Computed values

When Cl$_5$Li$_2$Tl (I4mm) is calculated with DFT-PBEsol (remark: doubtful: two programs disagree under PBEsol), the V/N is 36.0 Å³ per atom.